First-principles data

crystal	space group	system	method	remark	result
cobalt disilicide (CoSi2)	Fm-3m	CaF2-type, [110] compression, all other stresses relaxed to zero	r2SCAN meta-GGA	-	length of the most stretched Si–Si bond at 0% compressive strain 2.656 Å; length of the most stretched Si–Si bond at 0.8% compressive strain 2.684 Å; length of the most stretched Si–Si bond at 2% compressive strain 2.728 Å; length of the most stretched Si–Si bond at 4% compressive strain 2.814 Å
elemental silicon (Si)	Fd-3m	ordered alloy with B substituting for 1 of 16 Si atoms, Si15B (F-43m), uncharged cell, pure shear stress on (111) along [11-2], other stresses zero	r2SCAN meta-GGA	-	length of the most stretched Si–Si bond at 17.5% shear strain 2.441 Å; length of the most stretched Si–Si bond at 21% shear strain 2.459 Å; length of the most stretched Si–Si bond at 24.5% shear strain 2.475 Å; length of the most stretched Si–Si bond at 28% shear strain 2.491 Å; length of the most stretched Si–Si bond at 31.5% shear strain 2.513 Å; length of the most stretched Si–Si bond at 35% shear strain 2.550 Å
moly disilicide (MoSi2)	I4/mmm	C11b crystal, shear plane (001), shear direction [100], cell otherwise free to relax	r2SCAN meta-GGA	-	length of the most stretched Si–Si bond at 0% shear strain 2.628 Å; length of the most stretched Si–Si bond at 1.4% shear strain 2.642 Å; length of the most stretched Si–Si bond at 3.5% shear strain 2.665 Å; length of the most stretched Si–Si bond at 7% shear strain 2.705 Å; length of the most stretched Si–Si bond at 10.5% shear strain 2.749 Å; length of the most stretched Si–Si bond at 14% shear strain 2.795 Å
TiSi2	Fddd	C54 structure, axes b < a < c, in tension along [011], other stresses relaxed	r2SCAN meta-GGA	past the first instability in r2SCAN	spacing of the Si-Si neighbours stretched most by the load at 12.5% strain in tension 2.786 Å; spacing of the Si-Si neighbours stretched most by the load at 15% strain in tension 2.846 Å; spacing of the Si-Si neighbours stretched most by the load at 17.5% strain in tension 2.909 Å; spacing of the Si-Si neighbours stretched most by the load at 20% strain in tension 2.972 Å